First-principles data

With r²SCAN, we obtain for tetragonal Ba2SrTi2O7 (#139) a reflectance at 58.4 nm by TDDFT of 10.5 %, a reflectance at 30.4 nm by TDDFT of 1.33 %, a depth of absorption at 58.4 nm by TDDFT of 6.5 nm and a depth of absorption at 30.4 nm by TDDFT of 15.1 nm.